PBE+U run on InFeMo2O8 in No. 1 finished: formation energy = -1.95 eV atom⁻¹
revPBE run on ordered Sn0.5Ge0.25Si0.25O2 in No. 35 (remark: doubtful: it includes the strain energy of another functional's geometry) finished: formation energy = -1.57 eV atom⁻¹
PBE+U run on Eu2IrGa3 in No. 194 finished: formation energy = -0.56 eV atom⁻¹
LDA run on ordered LiTa0.5Nb0.5O3 in No. 148 finished: formation energy = -2.96 eV atom⁻¹
r2SCAN run on MnNbGe2 in P21 (remark: doubtful: it includes the strain energy of another functional's geometry) finished: formation energy = -0.19 eV atom⁻¹
WC run on AgCuNiSn in No. 216 finished: formation energy = 0.09 eV atom⁻¹
PBE run on PbGe9 in No. 160 finished: formation energy = 0.09 eV atom⁻¹
SevenNet-0 (machine-learned potential) run on InAl5As6 in No. 25 finished: formation energy = -0.45 eV atom⁻¹
optB88-vdW run on LiLaZn4Ge4 in No. 99 finished: formation energy = -0.24 eV atom⁻¹
PET-OMat-S (machine-learned potential) run on ordered In0.75Ga0.25P in No. 8 finished: formation energy = -0.26 eV atom⁻¹
PBE run on GeHfCSn in No. 156 (remark: doubtful: it includes the strain energy of another functional's geometry) finished: formation energy = 0.19 eV atom⁻¹
LDA run on Hf4CN2 in I4/mmm (remark: doubtful: it includes the strain energy of another functional's geometry) finished: formation energy = -1.71 eV atom⁻¹
SevenNet-0 (machine-learned potential) run on Zn6S2SeTe3 in Cm finished: formation energy = -0.59 eV atom⁻¹
PBEsol run on AgCu2Al3 in No. 123 finished: formation energy = -0.12 eV atom⁻¹
PET-OMAD-S+D3(BJ) (machine-learned potential) run on Cd2AsI in No. 156 finished: formation energy = -0.22 eV atom⁻¹
vdW-DF2 run on GeSn5N8 in Pm (remark: doubtful: it includes the strain energy of another functional's geometry) finished: formation energy = 0.38 eV atom⁻¹